Calculated properties

Q: What does PBEsol give for Pd3AuBi6Sb2 [R-3]?
A: The electronic DOS in a window of about ±0.4 eV centered on the Fermi energy is 0.430 states/eV per atom.

Q: What does HSE06 give for a neutral O interstitial (O_i) in Ni5Ga6 [C2/m] (33-atom host supercell)?
A: The electronic DOS in a window of about ±0.4 eV centered on the Fermi energy is 0.282 states/eV per atom.

Task: estimate the rev-vdW-DF2 result for MoReSe4 [Pmmn].
Answer: electronic DOS in a window of about ±0.4 eV centered on the Fermi energy 0.419 states/eV per atom

Q: What does r2SCAN give for Ru-site Pt (Pt_Ru) (7-fold site) in Ru3Co4Ge2Si2 [P3m1] (on 1 of 9 sublattice sites)?
A: The electronic DOS in a window of about ±0.4 eV centered on the Fermi energy is 0.705 states/eV per atom, the spin polarisation of the electronic states near the Fermi level is -24.51 % and the max. atomic spin moment ms is 2.035 μB.

Task: estimate the TASK result for a neutral Pt vacancy (4-fold site) in Ca2Pt3NiSi4 [P-4m2] (30-atom cell).
Answer: electronic DOS in a window of about ±0.4 eV centered on the Fermi energy 0.404 states/eV per atom

Q: What does HSE06 give for a neutral C vacancy defect (Vac_C) in Ti3ZnCN [P-3m1] (48-atom host supercell)?
A: The electronic DOS in a window of about ±0.4 eV centered on the Fermi energy is 0.346 states/eV per atom.

Task: estimate the HISS result for Zr8C4N [R-3m] (remark: doubtful: the average over energy may be far from the value at the Fermi level itself, and can even change the other way).
Answer: electronic DOS in a window of about ±0.4 eV centered on the Fermi energy 0.257 states/eV per atom

Q: What does vdW-DF3-opt1 give for Al substituting for Zn (next to 3 In and 6 La) in LaZnIn [P31m] (1 in 9)?
A: The electronic DOS in a window of about ±0.4 eV centered on the Fermi energy is 0.690 states/eV per atom.

Q: What does LDA give for Rh3GeBi2 [Cmc21]?
A: The electronic DOS in a window of about ±0.4 eV centered on the Fermi energy is 0.546 states/eV per atom.

Q: What does r2SCAN give for Al-site Si (Si_Al) (site 1 of 3) in Ca2IrPt3Al4 [C222] (on 1 of 12 sublattice sites)?
A: The electronic DOS in a window of about ±0.4 eV centered on the Fermi energy is 0.390 states/eV per atom.

Task: estimate the HISS result for Sr4CaZn [P4/mmm].
Answer: electronic DOS in a window of about ±0.4 eV centered on the Fermi energy 0.901 states/eV per atom

Q: What does r2SCAN+SOC give for Pb substituting for Al in Pt3Al [Pm-3m] (1 in 8)?
A: The electronic DOS in a window of about ±0.4 eV centered on the Fermi energy is 0.542 states/eV per atom.

Task: estimate the r2SCAN+SOC result for Au-site Ag (Ag_Au) in tetra-auricupride (AuCu) (doped with 6.25% silver).
Answer: electronic DOS in a window of about ±0.4 eV centered on the Fermi energy 0.270 states/eV per atom

Q: What does r2SCAN+SOC give for Al-site Cd (Cd_Al) in CaZn4Al2 [I4/mmm] (on 1 of 8 sublattice sites)?
A: The electronic DOS in a window of about ±0.4 eV centered on the Fermi energy is 0.342 states/eV per atom.

Task: estimate the PBEsol result for Mg-site Cd (Cd_Mg) in MgRhPdZn [F-43m] (on 1 of 8 sublattice sites).
Answer: electronic DOS in a window of about ±0.4 eV centered on the Fermi energy 0.304 states/eV per atom

Task: estimate the r2SCAN result for Ru-site Nb (Nb_Ru) in pyrite-type RuO2 (on 1 of 8 sublattice sites).
Answer: electronic DOS in a window of about ±0.4 eV centered on the Fermi energy 0.557 states/eV per atom